We ran r2SCAN+rVV10 on W₂Se₃S₄ in P1 (NSP calculation) and found that its formation energy from the elements is -0.6 eV per atom. When α-zirconium tungstate is calculated with HSE06 hybrid DFT, the formation energy from the elements is -2.5 eV per atom.